Calculated properties

hydroxylated monoclinic HfO2(001), with 7.6 bridging OH per nm², Cl atom (bonded to Cl, and to Hf of the surface; accepting an H bond from O) of intact adsorbed Cl2, coverage 0.95 per nm² / r2SCAN ΔSCF on r2SCAN+rVV10 geometries (remark: not checked against measurements) / initial-state (IS) contribution to the Cl 2p3/2 core-electron binding energy (CEBE) shift from Cl bound to another Cl atom in gaseous Cl2 0.29 eV
bare zinc-blende ZnS(110), Cl atom (bonded to Mo; one of 2 alike) of intact adsorbed MoO2Cl2, coverage 0.82 per nm² / r2SCAN ΔSCF on r2SCAN+rVV10 geometries (remark: not checked against measurements) / initial-state component of the Cl 2p3/2 binding energy shift with respect to Cl bound to Mo in gaseous MoO2Cl2 -0.50 eV
La2O3(0001) (hexagonal, hydroxylated, 10.0 OH/nm²), Cl atom (bonded to Mo; accepting an H bond from O) of intact adsorbed MoO2Cl2, coverage = 0.83/nm2 / r2SCAN ΔSCF on r2SCAN+rVV10 geometries (remark: not checked against measurements; one of several forms of this termination; the surface is metastable, as it has a lower form; partly dissociated, with a bond stretched by over 18%; a bond of the surface opens) / initial-state component of the Cl 2p3/2 binding energy shift with respect to Cl bound to Mo in gaseous MoO2Cl2 -3.28 eV